Simulation summary

MoSi2-type Cr2Al, under uniaxial strain of +1% in the [100] direction
functional: HSE12
density of states within about 0.2 eV of the Fermi level: 0.394 states/eV per atom
mean Fermi velocity: 5.599 10⁵ m/s

orthorhombic La2Sc2HfZrPt4 (C222, orthorhombic)
functional: LDA
density of states within about 0.2 eV of the Fermi level: 0.829 states/eV per atom

CoPt3Ti3Al (C222), on the lattice of CoAg3Ti3Al
functional: OFR2
density of states within about 0.2 eV of the Fermi level: 0.740 states/eV per atom

rhombohedral LuOF (lutetium oxide fluoride) (R-3m, rhombohedral)
functional: DD-RSH-CAM
calculated band gap: 8.76 eV

trigonal VTi2Si3C6 (P3m1, trigonal), uniaxial ε_[11-20] = +2%, ε⊥ = 0
functional: r2SCAN
mean distance to the nearest neighbour: 1.929 Å
shortest distance from Si to its first shell of neighbours: 1.891 Å
longest distance from Si to its first shell of neighbours: 1.945 Å

C18H14O2Se2 (P-1), at 4 GPa
functional: optB88-vdW
calculated smallest direct gap: 0.846 eV

orthorhombic CsMg2Ca2As3 (Pmmm, orthorhombic)
functional: PBEsol
formation energy: -0.77 eV/atom

rhombohedral MgCo2BiO6 (R3, rhombohedral), under an applied pressure of 8 GPa
functional: r2SCAN
density of states within about 0.2 eV of the Fermi level: 0.363 states/eV per atom